First-principles data

1. SbBN2 (P-6m2, hexagonal): rev-vdW-DF2 electronic DOS in a window of about ±0.2 eV centered on the Fermi energy 0.467 states/eV per atom, Fermi-surface average of v_F 4.621 10⁵ m/s